Crystal; System; Functional; Remark; Reaction threshold energy from thermochemistry at 0 K [eV]
gas-phase dissociative electron attachment e⁻ + ZnMe2(OMe2) → ZnMe(OMe2) + CH3⁻; -; B2GP-PLYP-D3(BJ)//ωB97X-D3(BJ); not checked against measurements; 3.18
gas-phase dissociative ionization e⁻ + AlMe(nBu) → Al(nBu) + CH3⁺ + 2 e⁻; -; r2SCAN-D4//ωB97X-D3(BJ); not checked against measurements; 12.22
the gas-phase dissociative electron attachment e⁻ + FeCp(CO) → Fe(CO) + Cp⁻; -; r2SCAN-D4//ωB97X-D3(BJ); "not checked against measurements; a ground state's spin is unsure"; 2.34
electron-induced heterolytic cleavage ReOCl → ReO⁺ + Cl⁻ in the gas phase; -; B2GP-PLYP-D3(BJ)//ωB97X-D3(BJ); "not checked against measurements; a ground state's spin is unsure"; 10.07
electron-induced heterolytic cleavage GeBrI → GeBr⁺ + I⁻ in the gas phase; -; r2SCAN-D4//ωB97X-D3(BJ); not checked against measurements; 7.19
gas-phase ion-pair formation e⁻ + MoCp(OH)2 → Mo(OH)2⁺ + Cp⁻ + e⁻; -; r2SCAN-D4//ωB97X-D3(BJ); "not checked against measurements; a ground state's spin is unsure"; 8.65
gas-phase dissociative ionization e⁻ + i-C3F7 → CF3CF + CF3⁺ + 2 e⁻; parent molecule: heptafluoroisopropyl radical; B2GP-PLYP-D3(BJ)//ωB97X-D3(BJ); not checked against measurements; 12.82
gas-phase dissociative ionization e⁻ + PhCF3 → C7H4F3 (SMILES FC(F)(F)c1[c]cccc1) + H⁺ + 2 e⁻; parent molecule: trifluoromethylbenzene; ωB97M-V//ωB97X-D3(BJ); -; 18.34